compound; theory; V–I internuclear separation for the new bond in the first-listed product [Å]; first-product Mayer bond order for the newly created V–I bond; Hirshfeld atomic charge of vanadium in product 1 [e]; new H–Cl bond length in the second product [Å]; H–Cl Mayer bond order in the second product (new bond)
the gas-phase protolysis VCl4 + HI → VCl3I + HCl; ωB97X-D3(BJ); 2.46; 1.32; 0.28; 1.28; 0.99